Computed values

Crystal, System, Method, Remark, ΔH_rxn(298 K) [eV]
reaction MoHCp(CO)3(g) + 1/2 (CH3)2NNH2(g) → Mo(s) + CpH(g) + 1/4 CH2CHCCH(g) + 1/2 CH3NCH2(g) + 3/2 CO2(g) + 1/2 HCN(g), -, ωB97M(2) with measured sublimation enthalpies, the same calculation in ωB97M-V missed its lab check, 0.54
the reaction Ru(MeCp)2(g) + 5 chd(g) → Ru(s) + 5 C6H6(g) + 6 C2H4(g), "chd: 1,3-cyclohexadiene", CCSD(T) with measured sublimation enthalpies, -, 0.54
reaction Ir(cod)Cp(g) + 5/4 CH3CH2OH(g) → Ir(s) + 13/8 cod(g) + 5/4 CH3CHO(g), "cod: 1,5-cyclooctadiene", ωB97M-V with measured sublimation enthalpies, this method missed its lab check, 0.29
reaction Rh(acac)(cod)(g) + 11/4 chd(g) → Rh(s) + 55/12 C6H6(g) + 2 CO(g) + 27/4 H2(g), "acac: acetylacetonate, chd: 1,3-cyclohexadiene, cod: 1,5-cyclooctadiene", ωB97M-V with measured sublimation enthalpies, this method missed its lab check, 1.29
reaction MoOCl4(g) + 5/2 Si2H6(g) → MoSi2(s) + 2 SiCl2(g) + SiO(g) + 15/2 H2(g), -, CCSD(T) with measured sublimation enthalpies and rev-vdW-DF2's formation energy of the solid, -, -2.07
reaction Ti(N(CH3)2)3Cp(g) + 2 SiHCl3(g) + 3 H2(g) → TiSi2(s) + 3 CH3NCH2(g) + 5/2 C2H4(g) + 6 HCl(g), -, ωB97M(2) with measured sublimation enthalpies and rev-vdW-DF2's formation energy of the solid, the same calculation in ωB97M-V missed its lab check, 8.09